Calculations on gaseous SbH2(vinyl) (name: dihydrido(vinyl)antimony) with ωB97M-V//ωB97X-D3(BJ) yield a Sb 5p character of the vertically ionized orbital of 63 %, a Sb 5s character of the vertically ionized orbital of 15 %, a H 1s character of the vertically ionized orbital of 11 %, a C 2p character of the vertically ionized orbital of 9 % and a √⟨r²⟩ of the orbital emptied upon vertical ionization of 1.8 Å.